First-principles data

When BaRh2SnGe (I4mm, No. 107) is calculated with DFT (r2SCAN), the shortest Rh–Ge distance is 2.43 Å, the shortest Rh–Sn distance is 2.61 Å and the shortest Ba–Ge distance is 3.50 Å.
When TlSmSnBr6 (P312, No. 149) is calculated with r²SCAN+rVV10, the shortest Sm–Br distance is 2.86 Å, the shortest Sn–Br distance is 2.96 Å and the shortest Tl–Br distance is 3.27 Å.
When InNpI6 (C2, No. 5) is calculated with r²SCAN+rVV10, the shortest In–I distance is 2.93 Å and the shortest Np–I distance is 3.11 Å.
When K4Tl2S5 (P-1, No. 2) is calculated with r²SCAN+rVV10, the shortest Tl–S distance is 2.43 Å and the shortest K–S distance is 3.01 Å.
When KAu2O4 (I41/a) is calculated with DFT (r2SCAN), the shortest Au–O distance is 1.97 Å and the shortest K–O distance is 2.78 Å.
We ran DFT (r2SCAN) on Sr2In2Ga (C2/m, No. 12) and found that its shortest In–Ga distance is 2.83 Å and its shortest Sr–In distance is 3.39 Å.
We ran r²SCAN+rVV10 on C12H13NO3 (P21, No. 4) and found that its shortest H–N distance is 1.02 Å, its shortest C–H distance is 1.08 Å, its shortest C–O distance is 1.21 Å and its first-neighbor distance r(C–C) is 1.39 Å.
When Rh2ZnAl8 (C2/m, No. 12) is calculated with DFT (r2SCAN), the first-neighbor distance r(Al–Al) is 2.44 Å, the shortest Rh–Al distance is 2.52 Å and the shortest Zn–Al distance is 2.56 Å.